First-principles data

- Cu in Fm-3m, Co-N pair (Co on Cu's site and interstitial N), 108-site supercell: PBEsol on rescaled r²SCAN geometries (remark: not checked against measurements; the functionals find different magnetic states; only an order of magnitude, with no vibrational entropy) equilibrium log₁₀[c$_{pair}$/(c$_{1}$ c$_{2}$)] in dilute solution at 100 °C (c$_{1}$ and c$_{2}$ for unpaired atoms, all concentrations per host atom) 11.2, equilibrium log₁₀[c$_{pair}$/(c$_{1}$ c$_{2}$)] in dilute solution at 400 °C (c$_{1}$ and c$_{2}$ for unpaired atoms, all concentrations per host atom) 6.6